Simulation summary

compound & system & theory & remark & reaction energy (each species adsorbed separately) [eV] \\
\hline
reaction Hf(CH3O)(MeCp)2(CH3)* + H* → Hf(MeCp)2(CH3)* + CH3OH* on Hf/N-terminated HfN(100) & - & r²SCAN+rVV10//rev-vdW-DF2 & this method puts whole depositions too far uphill & 1.89 \\
the reaction Rh(cyclo[CCH2CH2CHCHCH2CH2CH])* → Rh* + cyclo[CCH2CH2CHCHCH2CH2CH]* on Rh(211) precovered with 15.0 O per nm² & 1.07 nm² cell & optB88-vdW//rev-vdW-DF2 & this method puts whole depositions too far uphill; the surface itself rearranges; the layer rearranges into a higher form than its reference, and a lower one may exist; the search may have missed a lower arrangement of the layer & 0.40 \\
H2O* → OH* + H* on Ru(0001) at a p-cymene precoverage of 0.6 nm⁻² & 1.59 nm² cell, cymene: p-cymene & r²SCAN+rVV10//rev-vdW-DF2 & not checked against measurements & -0.54 \\
surface reaction CH3OH_ads → CH3O_ads + H_ads on Ir(111) with 2.9 × 10¹⁴ cm⁻² of preadsorbed PF3 & supercell area of 1.03 nm² & optB88-vdW//rev-vdW-DF2 & not checked against measurements & 0.23 \\